Calculated properties

Within MACE-MPA-0 (machine-learned potential), La<sub>4</sub>Sn<sub>2</sub>Pb (space group #122) is found to have a transverse sound velocity v<sub>t</sub> of the polycrystalline aggregate of 1.821 km s⁻¹ and a θ<sub>D</sub> from the mean sound velocity of 185.7 K.